Computed values

1. HfO2: the (−111) surface of monoclinic HfO2 with 1 N, 1 O and 2 H added, structure 99029e: PBEsol energy from the start -4.56 eV
2. TiN: the TiN(001) surface with 1 N, 1 Si and 1 Ti added, structure 180543: PBEsol energy from the start -3.26 eV
3. Si: silicon with 1 B and 2 P added, and 2 Si removed, in charge state +1, structure 4b28d8: PBEsol energy from the start -0.28 eV
4. MoS2: monolayer MoS2 with 1 Mo and 3 Si added, structure d4c6d3: PBEsol energy from the start -1.61 eV
5. SiO2: α-quartz with 2 N and 1 O added, structure 50bbee: DFT-r2SCAN energy from the start -10.14 eV
6. GaN: GaN with 1 C, 1 O and 1 H added, and 2 Ga and 1 N removed, structure 63786c: PBEsol energy from the start -14.36 eV
7. SiC: 4H-SiC with 1 Al and 2 C added, and 2 Si removed, in charge state −1, structure e191fc: DFT-r2SCAN energy from the start -5.26 eV
8. ZrO2: monoclinic ZrO2 with 1 N and 3 H added, and 2 O removed, in charge state +2, structure af73f7: PBEsol energy from the start -4.35 eV
9. C: diamond with 3 C removed, in charge state −1, structure 22f734: DFT-r2SCAN energy from the start -1.63 eV
10. Cu: the Cu(100) surface with 1 Cu and 2 Si added, structure e93d46: PBEsol energy from the start -0.12 eV
11. Al2O3: α-Al2O3 with 1 C, 1 N and 1 H added, and 1 Al removed, in charge state −1, structure b314bb: PBEsol energy from the start -0.44 eV